Simulation summary

With PBE, we obtain for a freestanding sheet of AgI2In (uniaxial strain ε_xx = +1.6%, x ∥ shortest lattice vector) a strain-induced change in total energy of 0.404 meV/atom and a uniaxial membrane stress (negative in compression) of 0.201 N/m.
With PET-OMat-S (machine-learned potential), we obtain for C2N4Nb3Ta3 (space group Pm, No. 6) (-0.5% biaxial strain parallel to (010)) a strain-induced change in total energy of 1.213 meV/atom and a mean in-plane stress σ_∥ (positive = tensile) of -3.129 GPa.
With optB88-vdW, we obtain for zinc-blende GaAs (space group F-43m) (+4.5% shear strain between [110] and [001]) a strain-induced change in total energy of 7.460 meV/atom and a stress in shear of 2.209 GPa.
With r2SCAN+rVV10, we obtain for GaInO4Zn (space group R3m, No. 160) (+0.8% biaxial strain parallel to (0001)) a strain-induced change in total energy of 1.339 meV/atom and a mean in-plane stress σ_∥ (positive = tensile) of 2.271 GPa.
Calculations on wurtzite CSi (ε_[11-20] = -1%, uniaxial) with SevenNet-l3i5 (machine-learned potential) yield a strain-induced change in total energy of 1.070 meV/atom and a uniaxial stress (tension positive) of -3.264 GPa.
Calculations on rock-salt LuS ((110)-plane biaxial strain: -3%, cell clamped out of plane) with PET-OMat-S (machine-learned potential) yield a strain-induced change in total energy of 27.34 meV/atom and a mean in-plane stress σ_∥ (positive = tensile) of -8.296 GPa.
Calculations on TiMoS2Se2 (space group P3m1) (+0.5% uniaxial strain along [11-20]) with LDA yield a strain-induced change in total energy of 0.236 meV/atom and a uniaxial stress (tension positive) of 0.770 GPa.
With LDA, we obtain for ILaS4Sc2 (space group P4/mmm, No. 123) (-3% strain along [100], no Poisson relaxation) a strain-induced change in total energy of 7.591 meV/atom and a uniaxial stress (tension positive) of -2.763 GPa.
Calculations on Zn3In2Si3N8 (space group Pm) (-1.5% uniaxial strain along [100]) with PET-OMAD-S (machine-learned potential) yield a strain-induced change in total energy of 1.733 meV/atom and a uniaxial stress (tension positive) of -3.182 GPa.
Calculations on HfO8Ti2Zr (space group C222, No. 21) (ε_[010] = +1.5%, uniaxial) with PET-MAD-S 1.6 (machine-learned potential) yield a strain-induced change in total energy of 1.066 meV/atom and a uniaxial stress (tension positive) of 1.814 GPa.
Calculations on O8SiTiZr2 (space group I-4m2, No. 119) (+1% biaxial strain parallel to (001)) with PBE yield a strain-induced change in total energy of 2.119 meV/atom and a mean in-plane stress σ_∥ (positive = tensile) of 3.103 GPa.
Calculations on As3In4P (space group Cmm2, No. 35) (+3.6% biaxial strain parallel to (100)) with LDA yield a strain-induced change in total energy of 24.21 meV/atom and a mean in-plane stress σ_∥ (positive = tensile) of 3.938 GPa.